With DFT (PBEsol), we obtain for O-deficient Sr-doped monoclinic ZrO<sub>2</sub> (P21/c), 3.12% of cations replaced by Sr, 1.56% of O sites vacant to balance the dopant and 1.56% more vacant and uncompensated (zero stress, one Zr<sub>31</sub>SrO<sub>62</sub> special quasirandom structure (SQS)) (remark: not checked against measurements) a shortest edge of the pseudocubic cell of 5.131 Å, a middle edge of the pseudocubic cell of 5.222 Å and a longest edge of the pseudocubic cell of 5.294 Å.

Calculations on an O atom (bonded to 1 In and 3 Zn at 1.94 to 2.16 Å) in amorphous 4:1:1 indium-gallium-zinc oxide (defect-free quenched configuration #6) with HSE06 on r2SCAN geometries (remark: such values missed their lab check; a learned potential made the glass) yield a quadrupole coupling C_Q of ¹⁷O of 2.62 MHz.

Calculations on Si<sub>2</sub>H<sub>6</sub>* → SiH<sub>3</sub>SiH<sub>2</sub>* + H* on Ni/Si-terminated NiSi(111) with 2.6 preadsorbed PF<sub>3</sub> per nm² (supercell area of 1.16 nm²) with harmonic transition-state theory on RPBE//rev-vdW-DF2 (remark: the layer rearranges into a higher form than its reference, and a lower one may exist; the reactant is unbound in this method, so this means little) yield a log10 of the forward rate constant in s⁻¹ (200 °C) of 3.7, a log10 of the forward rate constant in s⁻¹ (300 °C) of 5.2 and a log10 of the forward rate constant in s⁻¹ (400 °C) of 6.2.

With r2SCAN+rVV10, we obtain for one H2O molecule in a-Y<sub>2</sub>Si<sub>2</sub>O<sub>7</sub> (at one cell's bottleneck, in a ring of 4 Y, 3 Si and 7 O atoms, centred 1.3 Å from the nearest atom of the undisturbed glass, closest contact H to O 1.39 Å, at the transition state) (remark: a learned potential made the glass; bonds of the glass change; for the intact gas, which may also react with the glass; one of the path's saddles is unconfirmed, so the barrier may be too low; a lower path may be missing; the top is approximate, as no saddle converged) a harmonic wavenumber of the guest with the glass held still (7th highest mode) of 460 cm-1 and a harmonic wavenumber of the guest with the glass held still (8th highest mode) of 220 cm-1.

With ωB97M-V//ωB97X-D3(BJ), we obtain for the gas-phase dissociation Co(acac)(CO)⁻ → Co(acac)⁻ + CO (acac: acetylacetonato) (remark: not checked against measurements; the double hybrid and the other functionals disagree; spin-contaminated) a dissociation energy at 0 K of 1.85 eV.

With r2SCAN+rVV10//rev-vdW-DF2, we obtain for the reaction Al(CH3)3* + CuI* → Al(CH3)3I* + Cu* on Al/Cu-terminated η2-CuAl(001) (axes b < c < a) (remark: the same calculation in rev-vdW-DF2 missed its lab check; further bonds break past the saddle) an activation barrier from the separately adsorbed reactants of 1.16 eV.

Calculations on a vacuum-separated ZrO<sub>2</sub> (-111) slab containing 6 cation layers and constructed from the monoclinic structure (space group P21/c) (with 2 H2O taken up on each face, doped with 1 La for Zr and 1 interstitial H per 44 Å² cell, dopants in the outermost cation layer) with PBEsol on r2SCAN+rVV10 geometries (remark: not checked against measurements) yield a solution energy (taking up hexagonal La2O3 and H2O and giving off monoclinic ZrO2) of -0.744 eV per La.

With DFT (r2SCAN), we obtain for S at the Σ5 (310)[001] symmetric tilt grain boundary in bcc W (interstitial, 1.26 solute atoms per nm²) a shortest S-W distance of 2.36 Å, a Bader charge of the S solute of -1.44 e and an expansion normal to the boundary, relative to the clean one of 0.10 Å.

Calculations on the gas-phase dissociative ionization e⁻ + CrO2(OEt)2 → CrO2(OEt) + OEt⁺ (rearranged) + 2 e⁻ with ωB97M-V//ωB97X-D3(BJ) (remark: not checked against measurements; the double hybrid and the other functionals disagree) yield a thermochemical threshold energy at 0 K of 9.04 eV.

Calculations on the reactant complex of the gas-phase ligand exchange In(C2H5)2(CH3) + Zn(C2H5)2 → In(C2H5)3 + Zn(C2H5)(CH3) (singlet) with ωB97X-D3(BJ) yield an entropy at 298 K and 1 bar relative to the separated reactants of -190.4 J/(mol K) and a total Hirshfeld charge on the first reactant's atoms of -0.08 e.

Calculations on the reaction MoH2Cp2* → MoH2(cyclo[CCHCHCHCH])(Cp)* + H* on Mo(321) precovered with 6.6 CO per nm² (supercell area of 1.67 nm²) with RPBE//rev-vdW-DF2 (remark: an adsorbate's ring lies on the surface, and has nearly left its metal; the barrier may be too low, as DFT didn't follow the whole path; DFT didn't follow the whole path) yield an activation barrier from the adsorbed reactant of 1.18 eV.

Calculations on gaseous MoSCl4 (name: tetrachlorosulfidomolybdenum) with binary-encounter-Bethe (BEB) theory on G0W0 levels//ωB97X-D3(BJ) (remark: not checked against measurements) yield an electron-impact ionization rate coefficient (Maxwellian electrons, kT = 2 eV) of 4.8e-16 m³/s, an electron-impact ionization rate coefficient (Maxwellian electrons, kT = 3 eV) of 4.5e-15 m³/s, an electron-impact ionization rate coefficient (Maxwellian electrons, kT = 5 eV) of 3.1e-14 m³/s and an electron-impact ionization rate coefficient (Maxwellian electrons, kT = 10 eV) of 1.6e-13 m³/s.

With PBE0-D3(BJ)/SMD//B3LYP-D4, we obtain for aqueous hydrolysis of the silicon–nitrogen bond by H2O in silicon nitride modeled as the SiF<sub>3</sub>-N(SiH<sub>3</sub>)<sub>2</sub> cluster (associative mechanism, in pure water, 4 extra water molecules treated explicitly) (remark: this method missed its lab check) a Gibbs energy of the fourth transition state relative to the separated reactants (Si-N breaks, 25 °C) of 16.8 kJ/mol and a Gibbs energy of the product complex relative to the separated reactants (25 °C) of -14.4 kJ/mol.

With r2SCAN+rVV10, we obtain for the reaction O-H* + Mn(iPr-amd)2 → O-Mn(iPr-amd)* + HiPr-amd (first ligand exchange; iPr-amd = N,N'-diisopropylacetamidinato) on hydroxylated (0001) surface of α-Al<sub>2</sub>O<sub>3</sub> with a bridging OH density of 15.3 nm⁻² (1.37 nm² supercell) (remark: not checked against measurements) a reaction energy (from the separated reactants to the separated products) of -0.31 eV, a reaction energy (from the separated reactants to the separated products, at the best site found) of -0.81 eV, a reaction energy (from the separated reactants to the adsorbed products, before desorption) of -1.09 eV and a desorption energy of the gaseous product of 0.78 eV.

Calculations on a free-standing 0.62 nm thick (110) film of ScAl<sub>2</sub> (No. 227) (5-atomic-layer slab, Al termination on both surfaces, 300 K, current ∥ [1-10]) with DFT (r2SCAN) (remark: not checked against measurements; magnetic here, unlike the bulk, perhaps spuriously; functionals differ widely on its moments) yield a ballistic conductance per width (Fermi level shifted by -0.2 eV) of 4.47 G₀/nm, a ballistic conductance per width (Fermi level shifted by -0.1 eV) of 4.69 G₀/nm, a ballistic conductance per width (Fermi level shifted by +0.1 eV) of 4.03 G₀/nm and a ballistic conductance per width (Fermi level shifted by +0.2 eV) of 3.42 G₀/nm.

With LAK on r2SCAN geometries, we obtain for a Ga atom (bonded to 5 O; 3.81 Å from the defect) at an O vacancy holding one H (charge +1; as H on metal; the missing O was bonded to 1 In and 3 Ga; nearest metals Ga at 1.9 Å, Ga at 1.9 Å, Ga at 2.4 Å, In at 2.7 Å and Ga at 3.2 Å) in a-In-Ga-O (cation ratio In:Ga = 1:2) (remark: such values missed their lab check; a learned potential made the glass) a quadrupole coupling C_Q of ⁷¹Ga of -22.4 MHz.

Calculations on the second transition state in the aqueous cleavage of the W-O bond of WO2(OH)-OWO2OH (a cluster model of WO3) by HF (4 further explicit waters, etchant at 1 mol/L, a path on which the metal first binds the new group; at this point: W-O breaks) with B3LYP-D4/C-PCM yield a W-O distance (bond to the leaving group) of 3.251 Å and a magnitude of the imaginary frequency of 55 cm-1.

Calculations on polar o-Hf<sub>0.25</sub>Zr<sub>0.75</sub>O<sub>2</sub> with 12.5% of the cations replaced by Sc and 3.12% of the O sites left vacant as compensation (fully relaxed (zero stress), one Zr<sub>21</sub>Hf<sub>7</sub>Sc<sub>4</sub>O<sub>62</sub> SQS realization, single ferroelectric domain, Voigt axes 1 ∥ long lattice vector and 3 ∥ P counted from fluorite) with hybrid DFT (HSE06) (remark: not checked against measurements; the polar phase is strongly distorted; functionals disagree widely) yield a piezoelectric constant d33 of 0.1 pm/V and a piezoelectric constant d33,f of a clamped film (along c) of -0.83 pm/V.

Calculations on a regular Sn-Al bond with added 2 F near the interface of amorphous Al2O3 on SnO(001) (0.7 Å deep in SnO, measured from interface 1) with HSE06+D3(BJ) (remark: one site in one model) yield a net spin moment (charge state 0) of 0.00 μB.

With hybrid DFT (HSE06), we obtain for a substitutional In impurity at the Hf site adjacent to a substitutional Ta impurity at the Hf site in m-HfO<sub>2</sub> (ground-state structure at each charge state q) (remark: the supercell may bias an open shell's anisotropy; not checked against measurements) a change in formation energy at a hydrostatic volume change of -1.5% (charge +1, Fermi level at the valence band top) of -6 meV, a change in formation energy at a hydrostatic volume change of +1.5% (charge +1, Fermi level at the valence band top) of -12 meV, a change in formation energy at -2% biaxial strain in the (001) plane (charge +1, Fermi level at the valence band top) of -142 meV, a change in formation energy at +2% biaxial strain in the (001) plane (charge +1, Fermi level at the valence band top) of 42 meV, a change in formation energy at -1% strain under uniaxial stress along [100] (charge +1, Fermi level at the valence band top) of -20 meV and a change in formation energy at +1% strain under uniaxial stress along [100] (charge +1, Fermi level at the valence band top) of 14 meV.

With hybrid DFT (HSE06), we obtain for a substitutional Sc impurity at the Hf site adjacent to a vacant O site in ordered Hf<sub>0.5</sub>Zr<sub>0.5</sub>O<sub>2</sub> (No. 7) (polar orthorhombic phase, Hf and Zr in alternate (001) planes, charge +2, spin 1/2, on the O site with 2 Hf and 1 Zr at a mean 2.11 Å, about C1 symmetry, nucleus: O with 2 Hf at 2.14 to 2.21 Å and 2 Zr at 2.20 to 2.22 Å, 2.72 Å from the atom with the most spin) a principal ¹⁷O hyperfine value (smallest in size) of 1.52 MHz, a principal ¹⁷O hyperfine value (middle in size) of 1.53 MHz, a principal ¹⁷O hyperfine value (largest in size) of -9.68 MHz and a core-polarization part of the isotropic ¹⁷O hyperfine coupling of 2.83 MHz.

With DFT (r2SCAN), we obtain for a substitutional Ge impurity at the Zn site in zincblende ZnS (spin-polarized, total moment 1 μB at charge state +1 and 0 μB at charge state 0) (remark: such barriers missed their lab check, and real ones can be far lower) a Marcus capture barrier (electron capture at charge +1) of 0.39 eV, a classical capture barrier from the configuration-coordinate curves (hole capture at charge 0) of 0.30 eV and a Marcus capture barrier (hole capture at charge 0) of 0.18 eV.

With DFT (r2SCAN), we obtain for a S substitutional adjacent to a S substitutional in diamond cubic Si (spin-polarized, total moment 0 μB at charge state +2 and 1 μB at charge state +1) (remark: depends on the cell's size; such barriers missed their lab check, and real ones can be far lower) a Marcus capture barrier (electron capture at charge +2) of 1.31 eV, a classical capture barrier from the configuration-coordinate curves (hole capture at charge +1) of 1.72 eV and a Marcus capture barrier (hole capture at charge +1) of 2.25 eV.

With DFT (r2SCAN), we obtain for an O atom (bonded to 2 In and 2 Ga; 3.10 Å from the defect) at interstitial H (charge +1; as a hydroxyl; nearest metals Ga at 2.3 Å, In at 2.6 Å, Ga at 2.8 Å, Ga at 2.8 Å and Ga at 2.9 Å) in amorphous In-Ga-Zn oxide (In:Ga:Zn = 1:2:1) (remark: such values missed their lab check; a learned potential made the glass; the sign means little, as η is near 1) a quadrupole coupling C_Q of ¹⁷O of -3.43 MHz and a field-gradient asymmetry η of 0.90.

With r2SCAN on HSE06 geometries, we obtain for a Hf substitutional in C (No. 227) (charge +1, spin 1/2, about Cs symmetry, nucleus: C with 4 C at 1.51 to 1.55 Å, 2.26 Å from the atom with the most spin, mean of 2 alike) (remark: in a test radical the isotropic part was over 25% off the all-electron value) an isotropic ¹³C hyperfine coupling a of 10.4 MHz and an axial ¹³C hyperfine coupling b (A∥ = a + 2b) of 2.26 MHz.

Calculations on an N atom (bonded to 3 Si at 1.75 to 1.77 Å; 5.9 Å from the defect's centre; 0.9 Å into the 4H-SiC from the interface) at interstitial H (charge -1; 3.5 Å into the amorphous SiO2 from the interface) in a stack of nitrided SiO<sub>2</sub>/4H-SiC(11-20) with HSE06 ΔSCF (remark: atoms' shifts narrowly missed their lab check; one small model of the interface) yield a core-level N 1s binding energy (from the valence band maximum of 4H-SiC, calibrated to one measured line) of 395.80 eV.

With RPBE//rev-vdW-DF2, we obtain for the reaction Ti(N(CH3)2)2Cl2* + SiH3* → Ti(N(CH3)2)2Cl* + SiH3Cl* on Si/Ti-terminated C54-TiSi2(131) (axes a < b < c) an activation barrier from the separately adsorbed reactants of 1.07 eV.

With optB88-vdW//rev-vdW-DF2, we obtain for CH<sub>3</sub>N(CH<sub>3</sub>)CH<sub>2</sub>CHNCH<sub>3</sub> adsorbed on the Al-terminated Ni<sub>2</sub>Al<sub>3</sub>(10-11) surface (remark: the same calculation in rev-vdW-DF2 missed its lab check on binding energies) a harmonic free energy of adsorption at 10 Pa (200 °C) of -1.60 eV, a harmonic free energy of adsorption at 10 Pa (300 °C) of -1.28 eV and a harmonic free energy of adsorption at 10 Pa (400 °C) of -0.96 eV.

With rev-vdW-DF2, we obtain for the reaction 9 Cu(P(CH3)3)(acac)(g) + 9 [Al(CH3)2Cl]2(g) → Cu9Al4(s) + 9 Al(acac)Cl2(g) + 5 Al(CH3)3(g) + 9 P(CH3)3(g) + 21 CH3(g) (acac: acetylacetonate) (remark: this method missed its lab check, putting depositions too far uphill) an electronic reaction energy of 26.83 eV, a reaction free energy with each gas at 1 bar (200 °C) of 7.02 eV, a reaction free energy with each gas at 1 bar (300 °C) of 3.47 eV and a reaction free energy with each gas at 1 bar (400 °C) of -0.02 eV.

With r2SCAN+rVV10, we obtain for a free-standing (101) slab of polar orthorhombic (Pca21) ZrO<sub>2</sub> with 8 cation layers (polar axis c, surface O→N exchange of 1 × (3 → 2) per face per 37 Å² cell, ±P faces named from the cut) (remark: not checked against measurements; the film left that phase as it relaxed, and what it became depends on the search; the bare film is only metastable) an energy change from the bare film (per 3 O replaced by 2 N, taking up NH3 and giving off H2O, negative if favorable) of 4.083 eV.

Calculations on Br at an interstitial site in IrSi (No. 62) (energetically most favorable site, gaseous Br<sub>2</sub> as the Br reservoir) with PBEsol on rescaled r2SCAN geometries (remark: not checked against measurements; the lowest interstitial has a host atom off its site, which may take a high barrier to reach; the small cell strains the interstitial, raising its energy) yield a solution energy (without zero-point energy) of 5.58 eV and a solution energy (with zero-point energy from r2SCAN) of 5.60 eV.

Calculations on the reaction F* + H* → HF (ligand's removal by adsorbed hydrogen; following HF → F* + H*) on uncovered Co(0001) surface (0.84 nm² supercell) with RPBE//r2SCAN+rVV10 (remark: not checked against measurements) yield a reaction energy (to the separated products) of 0.43 eV, a reaction energy (to the adsorbed products, before desorption) of 0.52 eV and a desorption energy of the gaseous product of -0.09 eV.